DFT results

DFT (PBEsol) run on rock-salt RbH in Fm-3m finished: static dielectric constant κ = 8.4
DFT (PBEsol) run on PtNiSi in P63/mmc, at 2.5 GPa finished: atomic volume = 12.3 Å³/atom
WC run on BiCl3, sheet, on the lattice of YCl3 finished: ionization potential = 7.64 eV
DFT (PBE) run on Mg₂N₄SiSn in I4̄, uniaxial ε_[100] = +1.5%, ε⊥ = 0 finished: elastic strain energy = 1.893 meV/atom, tension-positive uniaxial stress = 3.178 GPa